HSE06 ΔSCF on r²SCAN+rVV10 geometries predicts that a C atom (bonded to 3 H and Zn; one of 2 alike) of intact adsorbed ZnMe2 on β-Si3N4(0001) slab terminated by 6.0 NH2 and 6.0 NH per square nanometer of surface (0.67 nm⁻² coverage) (remark: its lab check passed, but had no case like this) has a C 1s binding energy (referenced to the vacuum level of the adsorbate-free surface, calibrated to one measured line) of 287.18 eV.